Simulation summary

Crystal & System & Method & Remark & log10 of the reaction rate per free site in s⁻¹ from the gas phase at 1 Torr and 25 °C & log10 of the reaction rate per free site in s⁻¹ from the gas phase at 1 Torr and 250 °C & log10 of the reaction rate per free site in s⁻¹ from the gas phase at 1 Torr and 600 °C & log10 of the rate constant in s⁻¹ for reaction from the adsorbed state at 25 °C & log10 of the rate constant in s⁻¹ for reaction from the adsorbed state at 250 °C & log10 of the rate constant in s⁻¹ for reaction from the adsorbed state at 600 °C \\
\hline
OH-terminated SiO₂(101) (α-cristobalite, single silanols, 4.9 OH nm⁻²) & etch step (*O)2Si(OH)2 + HF(g) → (*O)SiF(OH)2 + *OH (HF breaking the Si-O back bond; once the site has reacted with 1 H2O), 1.63 nm² cell & transition-state theory on rev-vdW-DF2//r²SCAN+rVV10 & r2SCAN+rVV10 missed its lab check on barriers & -10.1 & -5.1 & -2.4 & -10.0 & -0.7 & 4.2 \\